Simulation summary

crystal & symmetry & observed & method & result \\
\hline
Nb2VC2 & R-3m & - & DFT-r2SCAN & ρ 7.21 g cm⁻³; E_hull (compound itself excluded from the hull) 89 meV/atom; E_coh 7.11 eV/atom; density of states at the Fermi energy 0.38 per eV per atom \\
MgGeO3 & Pbca & MgGeO3 (ilmenite, R-3): density = 4.97 g/cm³ & DFT (LDA) & ρ 4.41 g cm⁻³; E_hull (compound itself excluded from the hull) 42 meV/atom \\
Li3CrV2O6 & C2/m & - & r2SCAN+U & ρ 4.22 g cm⁻³; E_hull (compound itself excluded from the hull) 2 meV/atom \\
AgGaS₄Zn₂ & I-42m & - & DFT-r2SCAN & ρ 4.42 g cm⁻³; E_hull (compound itself excluded from the hull) 10 meV/atom; E_coh 3.36 eV/atom \\
As₂Ni₅Sn & Immm & - & DFT-r2SCAN & ρ 8.70 g cm⁻³; E_hull (compound itself excluded from the hull) 34 meV/atom; E_coh 4.23 eV/atom; density of states at the Fermi energy 0.64 per eV per atom \\
HfIr2 & Cmmm & - & DFT-r2SCAN & ρ 19.52 g cm⁻³; E_hull (compound itself excluded from the hull) -6 meV/atom; E_coh 7.79 eV/atom; density of states at the Fermi energy 0.54 per eV per atom \\
MgMnCl4 & R-3m & - & r2SCAN+U+rVV10 & ρ 2.72 g cm⁻³; E_hull (compound itself excluded from the hull) 1 meV/atom \\
Y4PdCd & F-43m & - & DFT-r2SCAN & ρ 5.90 g cm⁻³; E_hull (compound itself excluded from the hull) -13 meV/atom; E_coh 4.08 eV/atom; density of states at the Fermi energy 0.90 per eV per atom \\
palladium triphosphide & Im-3 & density = 5.787 g/cm³ (x-ray) & DFT-r2SCAN & ρ 4.84 g cm⁻³; E_hull (compound itself excluded from the hull) 81 meV/atom; E_coh 3.86 eV/atom; density of states at the Fermi energy 0.48 per eV per atom \\
Cu₄Te₄Zr & P-43m & - & DFT-r2SCAN & ρ 6.34 g cm⁻³; E_hull (compound itself excluded from the hull) 56 meV/atom; E_coh 3.74 eV/atom \\
FNb₄O₅Rb & P4/mmm & - & DFT-r2SCAN & ρ 6.26 g cm⁻³; E_hull (compound itself excluded from the hull) -27 meV/atom; E_coh 6.32 eV/atom; density of states at the Fermi energy 0.18 per eV per atom \\
Sr2Hf3O8 & C2/m & - & DFT-r2SCAN & ρ 7.07 g cm⁻³; E_hull (compound itself excluded from the hull) 69 meV/atom; E_coh 7.11 eV/atom \\